First-principles data

At the LAK on r2SCAN geometries level, a Zn atom (bonded to 4 O at 1.98 to 2.09 Å) in low-density amorphous structure of InGaZnO4 at 5.24 grams per cubic centimetre (quenched, defect-free, sample ID 2) (remark: such values missed their lab check; a learned potential made the glass) shows a zinc-67 quadrupolar coupling C_Q of 18.5 MHz.